HISS predicts that P on Si's site near the interface of SiO2 on Si(001) (3.7 Å deep in Si, measured from interface 1) (remark: one site in one model; shallow levels aren't counted) has a stable charge across the gap of Si of 1 e.